Computed values

HISS gives a film with its surfaces parallel to the (010) planes of ordered GaP0.5As0.5 (approximately 14 Å in thickness, {11-20}-oriented in the parent hexagonal frame, nitrogen in place of the outermost arsenic) a calculated band gap of 1.1 eV.
CAM-B3LYP gives K2RbTlCd2Si2S8 (P222) a calculated band gap of 6.6 eV.
HSE gives a (10-11)-oriented surface of La2Pd6Al (R-3m) (slab thickness = 9.6 Å) a calculated band gap of 0.0 eV.
GGA-PBEsol predicts that a (11-20)-oriented surface of ordered InTe0.4Se0.2S0.4 (R-3m) (slab thickness = 4.1 Å) has a calculated band gap of 0.0 eV.
r²SCAN+D3(BJ)-ATM predicts that a (110)-oriented surface of La3InGe (Fmmm) (slab thickness = 11.6 Å) has a calculated band gap of 0.0 eV.
r²SCAN+rVV10 gives a (110)-oriented surface of Cs2RbFeF6 (Fm-3m) (slab thickness = 13.0 Å) a calculated band gap of 2.4 eV.
WC predicts that LuInSe2 (Cm) has a calculated band gap of 0.5 eV.
HISS gives a (110)-oriented surface of Y2NiZn (P4/mmm) (slab thickness = 9.7 Å) a calculated band gap of 0.0 eV.
TASK predicts that SrCa3Sn2O8 (Amm2) has a calculated band gap of 4.7 eV.
r²SCAN-L predicts that ordered Hf0.5Zr0.5N (P6_3/mmc) has a calculated band gap of 0.0 eV.
HSE gives the (010) surface of ZrTa2C3 (C2/c) (9.6 Å film) a calculated band gap of 0.0 eV.
WC gives Ge2PN3 (P2_1) a calculated band gap of 0.8 eV.
HSE predicts that the (110) surface of NbCr (Pm-3m) (10.8 Å film) has a calculated band gap of 0.0 eV.
r²SCAN+SOC gives the (100) surface of Nb2IrSi2 (P4/mbm) (6.1 Å film) a calculated band gap of 0.0 eV.
r²SCAN predicts that a (100)-oriented surface of thallium(III) fluoride (Pnma) (slab thickness = 8.8 Å) has a calculated band gap of 1.5 eV.
HSE03 gives AuHgS (C2/m) a calculated band gap of 1.4 eV.